Computed values

Crystal, Case, Theory, Remark, Result
"ytterbium-doped Hf₀.₅Zr₀.₅O₂ in the polar Pca2_1 phase, Yb on 6.25% of cation sites with compensating V_O on 1.56% of O sites", "no applied stress, one SQS realization with cell contents Hf₁₅Zr₁₅Yb₂O₆₃", HSE06, not checked against measurements, cell length a 5.264 Å; unit-cell parameter b 5.059 Å; unit-cell dimension along the c axis 5.097 Å
decomposition of chemisorbed or physisorbed CH₂C to surface-bound CHC and H on N/Ti-terminated TiN(100), -, rev-vdW-DF2, not checked against measurements, reaction energy with each species adsorbed separately 1.06 eV